DFT results

CdSeO3 (Pnma), +1.12% shear strain between [010] and [100] by DFT (PBE) -> calculated band gap 2.96 eV
YSnSbS₄, 2D sheet, with the lattice vectors of ScSnSbS₄ by HSEsol -> calculated band gap 1.40 eV
PbSiCTe (R3m), at 1 GPa by DFT (PBE) (remark: doubtful: the gap is so narrow that the bands may be crossed or inverted) -> calculated band gap 0.08 eV
trigonal SnGeSi₂O₈ (No. 143), +0.8% isotropic strain within the (0001) plane by PBE+D3 -> calculated band gap 3.23 eV